r2SCAN run on CoNi4Cu (#123), (1 0 1)-oriented surface, 4.8 Å slab (remark: doubtful) finished: magnetization M = 0.82 μB/atom
r2SCAN+rVV10 run on Rh6CoPt2 (#12), (1 0 0)-oriented surface, 21.6 Å slab (remark: doubtful: it includes the strain energy of another functional's geometry) finished: surface energy γ = 3.03 J m-2
SOGGA run on PdPt5NiSn (#47) (remark: doubtful: the average over energy may be far from the value at the Fermi level itself, and can even change the other way) finished: mean density of states in a window of roughly ±0.4 eV centred on EF = 1.204 states/eV per atom
r2SCAN+SOC run on Zr2TiRh3 (#71), (0 0 1)-oriented surface, 21.9 Å slab finished: mean density of states in a window of roughly ±0.2 eV centred on EF = 0.477 states/eV per atom
PBEsol+DMFT run on Hf2MoFe3 (#166), neutral Mo on the Hf site (Mo_Hf), 24-site supercell (remark: not the ground state) finished: largest persistent d-electron local moment in the paramagnet = 0.878 μ_B, largest instantaneous d-shell moment m_inst = 2.013 μ_B
TM run on LaTaN2O (P21/m), (010) surface, 3.9 Å film (remark: doubtful: it includes the strain energy of another functional's geometry) finished: surface energy γ = 0.96 J m-2
HSE06 run on InSbGeTe4 (#160), sheet, 2-layer slab finished: computed smallest direct gap = 0.711 eV
rMS-RPBEl run on Mg2Zn3S5 (Imm2) (remark: doubtful: it includes the strain energy of another functional's geometry) finished: formation energy from the elements = -0.98 eV per atom